Simulation summary

formula	symmetry	system	method	remark	result
trigonal IrGe4	P3121	Bi incorporated on the Ge sublattice (Bi_Ge) (site 2 of 3), substituted fraction x = 1/24	HSE06	-	density of states within about 0.4 eV of the Fermi level 0.153 states/eV per atom
CuAu11Si2	Cm	far pair	r2SCAN+SOC	doubtful: it includes the strain energy of another functional's geometry	interaction energy of the pair (negative for attraction) 0.076 eV